Simulation summary

r²SCAN run on In-Ga-Zn oxide (amorphous, 1:4:1 metal atomic ratio), Ga atom (bonded to 6 O; to 5 O without the defect; 2.50 Å from the defect) at interstitial H (charge -1; as a hydroxyl; nearest metals In at 2.4 Å, Ga at 2.5 Å, Ga at 2.7 Å, In at 2.8 Å and In at 2.8 Å) (remark: such values missed their lab check; a learned potential made the glass; metals trap two of the electrons, and in HSE06 such forms are almost never as stable as charge +1; includes a lasting rearrangement of the glass) finished: ⁷¹Ga quadrupolar coupling constant C_Q = 12.1 MHz, quadrupole asymmetry parameter η = 0.51
TASK on r2SCAN geometries run on InGaZnO₄ (R3m) with [Tl_Ga] = 7.7×10²⁰ cm⁻³ (6.25% of all Ga sites), periodically doped crystal, Ga and Zn segregated by layer, neutral dopants, cell held at the pristine r2SCAN size and shape, no spin-orbit interaction (remark: not checked against measurements) finished: calculated undoped band-gap energy Eg0 = 2.672 eV, calculated Eg between filled and empty bands (doped supercell, sampled k-points) = 2.457 eV
r2SCAN+rVV10 run on α-cristobalite SiO2(101) with 4.9 single silanols per nm², band of the C-H stretch of CH bonded to two C and Ru (5 modes per cell) at the reacting site after the step O-H* + RuCpEt(CO)2 → O-Ru(C5H5)(CO)2* + C2H6, 1.6 nm² cell (remark: the product may have lower forms) finished: mean bond length ⟨r⟩ of the stretching bonds = 1.080 Å, Cartesian IFC between the bonded atoms in the bond direction = 34.3 eV/Å²
LC-ωPBE-D3(BJ)/SMD//B3LYP-D4 run on HF-induced splitting of WO₂(OH)-OWO₂OH (WO₃ model cluster) at its W–O bond under aqueous conditions, no further explicit waters, etchant at 1 mol/L, a path on which the metal first binds the new group (remark: this method missed its lab check; includes the metal's uptake of water; the metal may hold too few waters; forms with a further bridge, which can be much lower, were left out) finished: complexation free energy at 25 °C (reactant complex minus separated reactants) = 10.0 kJ/mol, ΔG_TS1 referenced to the separate reactants (W–F bond making and H transfer, T = 25 °C) = 21.8 kJ/mol, Gibbs energy with respect to the infinitely separated reactants of the intermediate with the bond intact and a new group other than water coordinated to the metal at 25 °C = -34.5 kJ/mol, ΔG of TS2 vs. separated reactants (W–O cleavage, 25 °C) = 12.0 kJ/mol, ΔG(separated reactants → product complex) at 25 °C = 4.6 kJ/mol
DD-PBE0 on HSE06 geometries run on cubic diamond (carbon), Al_C-Be_C pair, charge +1, spin 1, about C3v symmetry, nucleus: C with 3 C at 1.50 to 1.52 Å and 1 Al at 1.96 Å, with the most spin, mean of 3 alike finished: ¹³C isotropic hyperfine parameter a_iso = 32.3 MHz, b(¹³C) (where A∥ = a + 2b) = 18.0 MHz, net spin within the atom's Voronoi cell = 0.308 electrons
HISS run on substitutional Ga on an Hf site near the amorphous HfO₂/amorphous In₃GaZn₂O₈ interface, layer: amorphous HfO₂, distance from interface 1: 1.4 Å, bonded atoms: 6 O (remark: one site in one model; shallow levels aren't counted) finished: energetically favored charge state with the Fermi level at the top of the valence band of amorphous In₃GaZn₂O₈ = 0.00 e, equilibrium charge state at EF = EC in a-In₃GaZn₂O₈ = -1 e
LAK on r2SCAN geometries run on amorphous In-Ga oxide (In:Ga = 1:5), Ga atom (bonded to 4 O; 2.53 Å from the defect) at interstitial H (charge -1; as a hydroxyl; nearest metals Ga at 2.3 Å, Ga at 2.5 Å, Ga at 2.6 Å, Ga at 2.7 Å and Ga at 2.7 Å) (remark: such values missed their lab check; a learned potential made the glass; metals trap two of the electrons, and in HSE06 such forms are almost never as stable as charge +1; includes a lasting rearrangement of the glass) finished: ⁷¹Ga quadrupolar coupling constant C_Q = -15.7 MHz
r2SCAN + harmonic transition-state theory run on tantalum nitride (P-62m, #189), migration of the I interstitial, in its stable configuration I displaces N and occupies its site, along [001], where diffusion is fastest, HI and H₂ partial pressures of 1 bar each, dilute limit assumed, compound formation neglected (remark: not checked against measurements; the small cell strains the interstitial, raising its energy; the small cell strains the saddle, raising its energy; one saddle of the network is mostly a move of host atoms, with an assumed prefactor; a lower path may have been missed) finished: common logarithm of the permeability coefficient in atoms per metre per second at 100 °C = -212.3, common logarithm of the permeability coefficient in atoms per metre per second at 400 °C = -110.5, common logarithm of the permeability coefficient in atoms per metre per second at 800 °C = -63.2
r²SCAN run on monoclinic zirconia (P2₁/c, #14), Ta_Zr-V_O pair, defect charge -3, O site with CN = 3, host d(O–Zr) = 2.05–2.16 Å (remark: such values missed their lab check) finished: initial-state shift in O 1s core-electron binding energy (ΔCEBE) from its perfect-crystal value, for a single atom 2.2 Å from the defect center = -0.32 eV, oxygen 1s initial-state core-level shift (CLS) in binding energy with respect to the pristine crystal, for the one atom with the lower value among 2 inequivalent types 2.3 Å from the center of the defect = -0.50 eV, O 1s BE shift vs. defect-free bulk in the initial-state approximation (single atom 2.3 Å from the defect centre, higher-valued of 2 environments at this distance) = -0.31 eV, initial-state shift in O 1s core-electron binding energy (ΔCEBE) from its perfect-crystal value, for a single atom 2.5 Å from the defect center = -0.33 eV, initial-state shift in O 1s core-electron binding energy (ΔCEBE) from its perfect-crystal value, for a single atom 3.0 Å from the defect center = -0.48 eV, initial-state shift in O 1s core-electron binding energy (ΔCEBE) from its perfect-crystal value, for a single atom 3.2 Å from the defect center = -0.38 eV
RPBE run on single Pd adatom on 1 ML pseudomorphic Pd/Cu(100) (remark: the same calculation in r2SCAN+rVV10 missed its lab check on metal adatoms; the adatom is partly embedded, or the surface buckles under it; the added element's arrangement is assumed) finished: Eb of the adatom relative to the free atom (negative = bound) = -2.609 eV
RPBE on rescaled PBEsol geometries run on Co (P63/mmc), (40-41) surface, unreconstructed, terrace ending in a close pair of planes, vicinal to (10-10), lowest-energy edge termination in PBEsol, whose least coordinated atom is Co with 8 neighbours (remark: not checked against measurements) finished: surface energy per unit area = 2.09 J/m^2; vs measured: Co (Fm-3m): mean surface energy = 2.282 J/m² (high temperature, near melting point)
rev-vdW-DF2 run on indiffusion of atomic boron at the aluminum/ruthenium-terminated RuAl(110) surface, 1.3 B atoms/nm², from the lowest-energy site within 2.15 Å below the surface to the lowest-energy site at a depth of 2.15–4.3 Å (remark: not checked against measurements) finished: overall electronic energy barrier (w/o ZPVE) = 1.48 eV, ZPE correction to the activation energy = -0.03 eV, attempt frequency ν0 (T = 300 °C) = 8.8e+12 s⁻¹
r²SCAN run on wurtzite gallium nitride (P6₃mc, #186), Be_Ga-Cd_Ga pair, minimum-energy configuration at every charge state (remark: not checked against measurements) finished: algebraically smallest eigenvalue of Pij, the elastic dipole tensor, in the -1 charge state with EF at the valence-band edge (positive if the crystal expands) = -2.1 eV, elastic dipole tensor, middle principal component, q = -1, EF at VBM, positive if the defect expands the lattice = 1.3 eV, largest eigenvalue of the defect force-dipole tensor at charge -1, with the Fermi level at the valence band edge (positive when the defect expands the lattice) = 4.6 eV
r2SCAN ΔSCF on r2SCAN+rVV10 geometries run on uncovered (110) face of tantalum, surface Ta atom (bonded to 9 Ta, and to O and N of the adsorbate; 0.2 Å above the adsorbate-free surface's top heavy atom) beside reacted NO (split into N (on Ta) and O (on Ta)), 0.81 nm⁻² coverage (remark: other products may be lower) finished: Ta 4f7/2 core-level binding energy relative to EF (calibrated against one experimental peak) = 22.45 eV, Ta 4f7/2 relative binding energy (substrate line set to zero) = 0.88 eV, Ta 4f7/2 initial-state shift vs. the substrate line = 0.85 eV, Ta 4f7/2 XPS shift due to final-state effects, measured from the substrate's own peak = 0.03 eV
HSE06-D3(BJ)//r2SCAN+rVV10 run on α-Al₂O₃(0001) hydroxylated to 15.3 bridging OH/nm², reaction O-H* + O-Ga(OH)2* → (O)2Ga(OH)* + H2O (condensation; following O-H* + GaMe3 → O-GaMe2* + CH4 and then O-GaMe2* + H2O → O-GaMe(OH)* + CH4 and then O-GaMe(OH)* + H2O → O-Ga(OH)2* + CH4; the grafted Ga is bonded to one O and one OH of the surface), 1.37 nm² supercell (remark: not checked against measurements) finished: reaction barrier = 0.84 eV, reverse barrier from the adsorbed products = 0.48 eV
r2SCAN+rVV10 run on a bilayer of HfSSe (S-Hf-Se from the bottom) on GaSe in AbbA AbC stacking, sites lettered from the bottom, anions in capitals, strained to a common lattice (remark: not checked against measurements) finished: stacking energy relative to AbbA BcA = 69.17 meV per unit cell, interlayer spacing d (between the facing atomic planes) = 3.761 Å, electrostatic potential offset between vacuum plateaus (top minus bottom) = -155.7 mV